Computed values

* Ti2SnO6 (P-31m): r²SCAN+U+rVV10 cell volume per atom 10.7 Å3/atom
* Rh₂InTe (#14): r²SCAN+rVV10 shear modulus 53 GPa, E 139 GPa